We ran r2SCAN+rVV10 on Cu2InTe3 (space group Imm2) and found that its shortest Cu–Te distance is 2.54 angstrom and its shortest In–Te distance is 2.79 angstrom.